{"compound": "orthorhombic Co2N", "space_group": "Pnnm, no. 58", "system": "(001) plane strained biaxially by +2.4%, remaining dimensions unchanged", "method": "PET-OMAD-S (machine-learned potential)", "energy difference ΔE with respect to the unstrained lattice [meV/atom]": 18.80, "average in-plane normal stress (+ tensile, − compressive) [GPa]": 13.51}
{"compound": "rhombohedral Zn3CaBa2O3S3", "space_group": "R3, no. 146", "system": "-3% isotropic strain within the (0001) plane", "method": "DFT-HSE06", "theoretical bandgap [eV]": 3.91}